compound	space group	case	method	result	experimental value
La2W4SiGe3C2	I4mm	uniaxial strain ∥ [110]: -1.6%	rev-vdW-DF2	density of states within about 0.4 eV of the Fermi level 0.455 states/eV per atom	-
chalcostibite copper antimony disulfide	-	-2.4% (100) biaxial strain	N12-SX	calculated smallest direct gap 1.859 eV	unstrained CuSbS2 (Pnma): smallest direct gap = 1.6 eV (300 K, optical absorption)
Li2ScTlS2Se2	P1	-0.75% uniaxial strain along [010]	HSE06	calculated smallest direct gap 2.864 eV; energy relative to the unstrained cell 0.090 meV/atom; uniaxial stress, positive in tension -0.149 GPa	-
Zn2STe	R3m	-	PBEsol	calculated smallest direct gap 0.252 eV	-
LaScCu2O2Te2	P4mm	-	SevenNet-l3i5 (machine-learned potential)	volume 19.2 Å³/atom	-
Cs3RbBr8	Cm	-	PBEsol	volume 43.4 Å³/atom	-
CsRb2TlCl6	R3	-	WC	electron effective mass 1.12 m_e	-
SrPb3S4	R-3m	-	HSE06	volume 26.9 Å³/atom	-
MoIr5	Cmmm	at p = 12 GPa	AM05	density of states within about 0.2 eV of the Fermi level 0.709 states/eV per atom	-
CsKNa2Se2	P4mm	lattice fixed to that of CsKNa2S2	r2SCAN	calculated smallest direct gap 2.986 eV	-
gallium oxide (Ga2O3)	R-3	-	r2SCANh	calculated band gap 4.34 eV	Ga2O3 (β): band gap = 4.6 eV (bulk sample, REELS)
ScHfP2	P4/mmm	-	BEEF-vdW	lowest optical phonon at the zone centre (negative if imaginary) 117.6 cm⁻¹	-